Calculated properties

compound  case  functional  remark  result
gaseous TiH2Cl2⁺  doublet, rearranged, cation of: dichlorodihydridotitanium  ωB97X-D3(BJ)  -  Hirshfeld charge on the Ti atom 0.81 e; least positive Hirshfeld charge on one H atom 0.10 e; most positive Hirshfeld charge on one H atom 0.11 e; Hirshfeld charge on each Cl atom -0.01 e; Hirshfeld spin population on the Ti atom 0.98; Hirshfeld spin population on each H atom 0.02
gaseous Ti(NMe2)(OH)2  name: (dimethylamido)dihydroxotitanium  ωB97X-D3(BJ)  -  Hirshfeld charge on the Ti atom 0.54 e; Hirshfeld charge on the dimethylamido ligand -0.11 e; Hirshfeld charge on each hydroxo ligand -0.22 e; Hirshfeld spin population on the Ti atom 0.99; Hirshfeld spin population on the dimethylamido ligand -0.01; Hirshfeld spin population on each hydroxo ligand 0.01
gaseous TiF(OH)⁻  doublet, anion of: fluoro(hydroxo)titanium  ωB97X-D3(BJ)  -  Hirshfeld charge on the Ti atom -0.29 e; Hirshfeld charge on the F atom -0.38 e; Hirshfeld charge on the hydroxo ligand -0.33 e; Hirshfeld spin population on the Ti atom 1.01; Hirshfeld spin population on the F atom 0.00; Hirshfeld spin population on the hydroxo ligand -0.01
gaseous TiCl3(NC4H8)  name: trichloro(pyrrolidino)titanium  ωB97X-D3(BJ)  -  Hirshfeld charge on the Ti atom 0.43 e; least positive Hirshfeld charge on one Cl atom -0.19 e; most positive Hirshfeld charge on one Cl atom -0.15 e; Hirshfeld charge on the pyrrolidino ligand 0.08 e
gaseous Ti(NH2)  name: amidotitanium  ωB97X-D3(BJ)  -  Hirshfeld charge on the Ti atom 0.24 e; Hirshfeld charge on the amido ligand -0.24 e; Hirshfeld spin population on the Ti atom 2.95; Hirshfeld spin population on the amido ligand 0.06
gaseous TiCl(NMe2)  name: chloro(dimethylamido)titanium  ωB97X-D3(BJ)  -  Hirshfeld charge on the Ti atom 0.41 e; Hirshfeld charge on the Cl atom -0.29 e; Hirshfeld charge on the dimethylamido ligand -0.11 e; Hirshfeld spin population on the Ti atom 1.91; Hirshfeld spin population on the Cl atom 0.02; Hirshfeld spin population on the dimethylamido ligand 0.07
gaseous TiF4(CO)⁺  doublet, in loosely held pieces, cation of: carbonyltetrafluorotitanium  ωB97X-D3(BJ)  DFT may falsely share the charge between the ion's pieces  Hirshfeld charge on the Ti atom 0.98 e; least positive Hirshfeld charge on one F atom -0.13 e; most positive Hirshfeld charge on one F atom -0.02 e; Hirshfeld spin population on the Ti atom 0.03; lowest Hirshfeld spin population on one F atom 0.00; highest Hirshfeld spin population on one F atom 0.24
gaseous TiCpH2⁻  triplet, anion of: (cyclopentadienyl)dihydridotitanium  ωB97X-D3(BJ)  -  Hirshfeld charge on the Ti atom -0.02 e; Hirshfeld charge on the cyclopentadienyl ligand -0.41 e; Hirshfeld charge on each lone H on the central Ti -0.28 e; Hirshfeld spin population on the Ti atom 1.77; Hirshfeld spin population on the cyclopentadienyl ligand 0.20; Hirshfeld spin population on each lone H on the central Ti 0.01
gaseous Ti(C5Me5)(OMe)⁺  doublet, cation of: methoxo(pentamethylcyclopentadienyl)titanium  ωB97X-D3(BJ)  -  Hirshfeld charge on the Ti atom 0.71 e; Hirshfeld charge on the pentamethylcyclopentadienyl ligand 0.39 e; Hirshfeld charge on the methoxo ligand -0.10 e; Hirshfeld spin population on the Ti atom 0.96; Hirshfeld spin population on the pentamethylcyclopentadienyl ligand 0.05; Hirshfeld spin population on the methoxo ligand -0.01